Calculated properties

When the reaction CoCp2 → C10H9Co* + H* (by C-H scission; CoCp2 = bis(cyclopentadienyl)cobalt) at a full inhibitor layer of acetylacetone (enol) (bound by Hacac → C5H7O2* + ½ H2; 2.7 per nm²) on bare Co(0001) slab (surface cell area 1.47 nm²) is calculated with r2SCAN+rVV10 (remark: the inhibitors move aside, over an unknown barrier), the Bader charge of the reacting Co atom at the transition state is 0.12 e, the Bader charge of the reacting C atom at the transition state is -0.30 e and the Bader charge of the reacting H atom at the transition state is -0.08 e.